- sample 11 of Si0.5Ge0.5 contacted by amorphous Ti0.50(Si,Ge)0.50 with the Si atom at site 1 of plane 1 (adjacent to 2 Ge and 2 Si) replaced by Se: r²SCAN (VASP, relaxed) ΔE_seg (bulk reference) -1.34 eV, electron SBH shift -0.286 eV, volume change on adding the dopant 4.70 Å³
- Sb for Si in plane 3 (site 1, with 4 Si as neighbours) at a contact of amorphous Co0.50Si0.50 on Si, sample 2: a tunnelling model on HSE06 + SOC log₁₀ of contact resistivity ρc in Ω-cm² -9.31
- B-doped a-Ti0.50Si0.50/Si contact (wide-cell sample 7, dopant on Si site 8 in plane 4, with 4 Si neighbors): PET-MAD (a learned potential, unrelaxed) ΔE_seg (bulk reference) 0.037 eV
- B(OH) + H3C–SiH3 insertion reaction: OrbMol (a learned potential, on PBE0 structures) insertion TS energy relative to isolated reactants 107.37 kJ/mol, ΔE_rxn -201.20 kJ/mol, singlet–triplet separation of the inserting reagent 276.15 kJ/mol
- O/Os/Ir/Os(0001) at +4% strain: r²SCAN (our DFT code) ΔE_ads(O, θ = 1/4 ML) -3.26 eV, adsorption energy of oxygen on increasing the coverage from 1/4 to 1/2 ML -2.56 eV, work function change at 1/4 ML -0.07 eV, ν⊥(O) at 1/4 ML 467 cm^-1
- O* on the Tc monolayer of Tc/Pt/Pd(111): PET-MAD (a learned potential) ΔE_ads(O, θ = 1/4 ML) -4.74 eV, adsorption energy of oxygen on increasing the coverage from 1/4 to 1/2 ML -4.34 eV, ΔE_ads(O, 1/2 → 1 ML) -3.86 eV, ν⊥(O) at 1/4 ML 502 cm^-1
- +0.8%-strained Ti(1 ML)/Zr(0001) surface with adsorbed oxygen: PET-MAD (a learned potential) ΔE_ads(O, θ = 1/4 ML) -7.39 eV, adsorption energy of oxygen on increasing the coverage from 1/4 to 1/2 ML -7.16 eV, ΔE_ads(O, 1/2 → 1 ML) -6.29 eV, ν⊥(O) at 1/4 ML 464 cm^-1
- a Σ7(123) grain boundary in Ir: PET-MAD (a learned potential) GB energy 1.42 J/m², excess volume ΔV/A 0.294 angstrom